crystal & space group & system & method & remark & lowest E$_{f}$ (antisite pair) [eV] \\
\hline
Ag$_{2}$HgGeTe$_{4}$ & I-4 & - & r2SCAN+rVV10 & - & 0.14 \\
MgAs$_{2}$O$_{6}$ & P-31m & - & HSE06 hybrid DFT & - & 6.32 \\
LiCaIr4Ge4 & P4/mmm & - & r2SCAN meta-GGA & - & -0.15 \\
ThOs$_{4}$B$_{4}$ & P4$_{2}$/n & - & r2SCAN meta-GGA & - & 3.69 \\
Ba$_{2}$SnAs$_{2}$ & P2$_{1}$/c & elements: metals & r2SCAN+rVV10 & - & 1.09 \\
SrCu$_{2}$GeS$_{4}$ & P3$_{2}$21 & - & HSE06 hybrid DFT & another defect is cheaper & 2.25 \\
Sc$_{5}$Si$_{4}$ & Pnma & - & r2SCAN meta-GGA & another defect is cheaper & 3.83 \\
Tb$_{2}$CoAl$_{4}$Ge$_{2}$ & I4/mmm & - & r2SCAN meta-GGA & - & 1.38 \\
Mn$_{2}$VGa & Fm-3m & - & r2SCAN meta-GGA & - & 0.18 \\
NbNiP & Pnma & - & r2SCAN meta-GGA & - & 2.87 \\
MnNi$_{3}$Ge$_{2}$ & P6$_{3}$/mmc & - & r2SCAN+rVV10 & - & 0.64 \\
ThBi$_{2}$ & Pnma & - & r2SCAN meta-GGA & - & 2.88 \\